{"compound": "aqueous complexation reaction [Ge(OH)6]²⁻ + C2H2O4 = [Ge(C2O4)(OH)4]²⁻ + 2 H2O", "system": "ligand, in any protonation state: oxalate", "method": "ωB97M-V/SMD//B3LYP-D4 with no outer waters", "remark": "not checked against measurements, and ωB97M-V/SMD's mean absolute error on binding constants is 8.1 log units", "log K at 25 °C": 26.2, "standard Gibbs free energy of reaction at 25 °C [kJ/mol]": -149.4}
{"compound": "monoclinic hafnium(IV) oxide", "system": "Co in an interstitial position, charge +1, spin 1, about Ci symmetry, nucleus: Co with 4 O at 2.00 to 2.04 Å and 2 Hf at 2.48 Å, part of the defect and with the most spin", "method": "PBEsol on HSE06 geometries", "spin density integrated over the atom's Voronoi cell [electrons]": 1.808}
{"compound": "near-interfacial O_i defect in an a-Al2O3/a-InGaZnO4 stack", "system": "3.9 Å into the amorphous InGaZnO4 from interface 1, bonded to 1 Ga + 2 O at charge +2, bonded to 1 Ga + 2 In at charge -2", "method": "HISS", "remark": "one site in one model; shallow levels aren't counted; its depth differs with its charge", "stable charge state at the a-InGaZnO4 VBM [e]": 2, "stable defect charge for the Fermi level at the bottom of the conduction band of amorphous InGaZnO4 [e]": -2}
{"compound": "rutile germanium(IV) oxide", "space_group": "P4_2/mnm", "system": "Ge-site Co, in its lowest form at each charge", "method": "DD-r2SCAN", "remark": "the supercell may bias an open shell's anisotropy; not checked against measurements", "rate of change of the formation energy with equibiaxial tensile strain in (001), charge -2, Fermi level at the top of the valence band [meV/%]": -154, "linear coefficient of E_f(ε) for uniaxial stress in the [100] direction, ε > 0 in tension, charge state -2, ε_F at the VBM [meV/%]": -40}